AlH3(N(CH3)3) adsorbed on Al-terminated RuAl(100) precovered with 22.3 Ru per nm² (1.07 nm² surface supercell) was studied in rev-vdW-DF2 (remark: a bond is so stretched that an adsorbate may be little more than its pieces; the program warned about an electronic state; a pose with a barely broken bond is lower; an adsorbed state may be short-lived; it may split as it lands; the layer is metastable), where its smallest bond length between Al of the adsorbate and Ru of the surface equals 2.48 Å, its smallest bond length between H of the adsorbate and Ru of the surface equals 1.64 Å, its Al-N bond length of the adsorbed species equals 2.03 Å, its C-N bond length of the adsorbed species equals 1.49 Å and its Al-H bond length of the adsorbed species equals 1.95 Å.

The reaction Ru(tmm)(CO)3 → Ru(tmm)(CO)2* + CO (Ru(tmm)(CO)3 = tricarbonyl(trimethylenemethane)ruthenium) at a full inhibitor layer of (dimethylamino)trimethylsilane (bound by SiMe3(NMe2) + H* → SiC3H9* + C2H7N; 2.5 per nm²), less one molecule per cell, on amorphous Si$_{2}$N$_{2}$O slab bearing NH$_{2}$ (1.7 nm⁻²), OH (3.4 nm⁻²) and NH (3.4 nm⁻²) (surface cell area 1.18 nm², p = 10 Pa) was studied in transition-state theory on ωB97M-V//r2SCAN+rVV10 (remark: not checked against measurements; its edge-sharing tetrahedra may be unusually reactive; one patch of a glass that a learned potential made; the slab has a lower form; with estimated vibrations), where its Arrhenius activation energy of the surface reaction starting from the adsorbed state at 250 °C equals 1.66 eV, its common logarithm of the forward reaction rate coefficient (per second, from the adsorbed state) at 250 °C equals -2.2, its log10(k_−1/s⁻¹) for the reverse step at 250 °C equals 6.5, its k$_{B}$ T² d ln k$_{des}$/dT for the gaseous product at 250 °C equals 0.26 eV, its log10 of the desorption rate constant of the gaseous product in s⁻¹ at 250 °C equals 10.8 and its log10 of the fraction of impinging molecules that react at 250 °C equals -14.2.

Within PBE0-D3(BJ)//ωB97X-D3(BJ), the removal of one hydrogen atom from an isolated RuHF molecule to leave RuF (remark: not checked against measurements; a ground state's spin is unsure) is found to have a BDE at 0 K of 2.67 eV.

Within RPA+rSE@PBEsol//r2SCAN+rVV10, SiH4 adsorbed on bare rutile TiO2(110) (coverage 0.87 per nm², intact) (remark: not checked against measurements; depends on the slab's thickness; at best metastable, as a reacted form is lower in r2SCAN+rVV10) is found to have a ΔE$_{ads}$ (negative means binding) of -0.55 eV.

The reaction Hf* + F* + SiCl4(g) → HfCl* + SiFCl3(g) at the added Hf atom (originally bonded to 6 F) on HfF$_{4}$(100) with a single HfF$_{4}$ unit added (surface unit cell of 1.52 nm²) was studied in rev-vdW-DF2//r2SCAN+rVV10 (remark: not checked against measurements), where its ligand uptake energy (negative = exothermic) equals -0.21 eV.

A Ga atom (bonded to 4 O at 1.86 to 1.91 Å) in glassy Ga$_{2}$O$_{3}$ (sample 2, generated by quenching, no defect introduced) was studied in LAK on r2SCAN geometries (remark: such values missed their lab check; a learned potential made the glass), where its nuclear quadrupole coupling constant C_Q of ⁷¹Ga equals 8.3 MHz.

An O atom (neighbours Ga at 1.84 Å (which has 4 O), In at 2.05 Å (3 O), In at 2.19 Å (5 O); 1.9 Å from the defect) at an O vacancy holding one H (charge 0; as H on metal; the missing O was bonded to 3 In and 1 Ga; nearest metals In at 1.6 Å, Ga at 2.2 Å, In at 2.3 Å, In at 3.3 Å and Ga at 3.6 Å) in a-In-Ga-O (cation ratio In:Ga = 1:1) was studied in LAK on r2SCAN geometries (remark: not checked against measurements; a learned potential made the glass; this form is never the stable one in HSE06), where its oxygen-17 isotropic hyperfine coupling (HFC) equals -39.4 MHz, its ¹⁷O hyperfine coupling A$_{xx}$ (smallest-magnitude principal value) equals -25.7 MHz, its intermediate-magnitude principal component of the oxygen-17 hyperfine interaction equals -25.8 MHz and its ¹⁷O hyperfine coupling A$_{zz}$ (largest-magnitude principal value) equals -66.7 MHz.

Within RPBE + transition-state theory with r2SCAN vibrations, IrSi (space group Pnma) (stoichiometric crystal) (remark: the same calculation in r2SCAN missed its lab check on diffusion in compounds; the perfect crystal would probably distort at 0 K; a lower path may exist; the crystal distorts easily, so it may depend on the cell; may not be converged with the cell's size) is found to have a diffusion activation energy Q in the c direction at 300 °C for net transport of entire formula units (not tracer diffusion) of 3.79 eV, a log10 of the mass-transport (not tracer) diffusion coefficient of whole formula units in cm²/s at 100 °C along the c axis of -53.5, a log10 of the mass-transport (not tracer) diffusion coefficient of whole formula units in cm²/s at 300 °C along the c axis of -35.6 and a log10 of the mass-transport (not tracer) diffusion coefficient of whole formula units in cm²/s at 400 °C along the c axis of -30.6.

Within r2SCAN+rVV10, the band of the Si-Si stretch of SiH3 bonded to Si (one mode per cell) at the reacting site after the step Si2H6(g) → Si2H5* + H* (at neighbouring atoms of two dimers in one row (bare Ge and bare Ge)) on clean (2 × 1) Ge(001) surface (2.6 nm² supercell) (remark: not checked against measurements; this method's intensities are noisy on Si and Ge, and weak ones by twofold or more; the product may have lower forms) is found to have an infrared band strength per cell for out-of-plane polarisation of 1.2 km/mol.

Within RPBE//rev-vdW-DF2, the conversion of Mo(NH$_{2}$)Cl$_{4}$* and H* to Mo(NH$_{2}$)Cl$_{3}$* and HCl* on the mixed Mo–N termination of β-Mo$_{2}$N(001) (remark: only an estimate, as no saddle converged) is found to have an activation barrier from reactants adsorbed at infinite separation of 1.67 eV.

Within GGA-PBEsol, P substituting for Si at the (011) twin boundary in MnP-type NiSi (one solute atom per 0.66 nm²) (remark: not checked against measurements) is found to have a Δ(2γ_int) per solute atom in the Rice-Wang model, solute at its most stable site on either fracture surface (negative = embrittling) of -0.65 eV.

the reaction CF3C(O)CC(CF3)O* → CF2C(O)CC(CF3)O* + F* on Cu(111) was studied in rev-vdW-DF2 (remark: this method missed its lab check), where its intrinsic activation energy of the surface step, from the adsorbed reactant equals 0.94 eV.

Within detailed balance with unit sticking on rev-vdW-DF2, EtCpH adsorbed on the Ru(10-15) surface (EtCpH: 1-ethylcyclopentadiene) (remark: this method missed its lab check on binding energies) is found to have a log10(k$_{d}$/s⁻¹) for desorption at 200 °C of -13.5, a log10(k$_{d}$/s⁻¹) for desorption at 300 °C of -7.9 and a log10(k$_{d}$/s⁻¹) for desorption at 400 °C of -4.0.

Within r²SCAN, an excess Pt atom in non-crystalline TaN (seeded in the largest open-volume sites and relaxed, site-averaged) (remark: not checked against measurements; a learned potential made the glass) is found to have a solution energy relative to bulk Pt of 0.58 eV.

H at a vacancy trap on the B sublattice of hexagonal titanium diboride (space group No. 191) (H coordination: 1 B, incl. E$_{f}$(V_B) vs. elemental B, H source: H$_{2}$ gas) was studied in PBEsol on rescaled r2SCAN geometries (remark: not checked against measurements), where its energy of solution ΔE$_{sol}$ (ZPE not included) equals 2.95 eV and its solution energy with zero-point vibrational energy (ZPVE) evaluated at the r2SCAN level equals 3.01 eV.

Within r²SCAN, an O atom (of a hydroxyl; neighbours Ga at 1.95 Å (which has 4 O), Zn at 2.08 Å (4 O), Zn at 2.10 Å (5 O); H at 0.992 Å; 0.99 Å from the defect) at interstitial H (charge -1; as a hydroxyl; nearest metals Ga at 2.3 Å, Ga at 2.4 Å, Zn at 2.6 Å, Zn at 2.6 Å and Zn at 2.6 Å) in amorphous phase of In-Ga-Zn-O with 2:1:1 cation stoichiometry (remark: not checked against measurements; a learned potential made the glass; it may ionize in a larger cell; metals trap two of the electrons, and in HSE06 such forms are almost never as stable as charge +1; without the cell's charged background, about 0.2 eV higher per unit of positive charge; with the core hole its sign may differ) is found to have an initial-state O 1s core-level binding energy shift relative to the O average in the defect-free film of 1.03 eV and an initial-state oxygen 1s core-electron binding energy minus that of the same atom without the defect of 1.15 eV.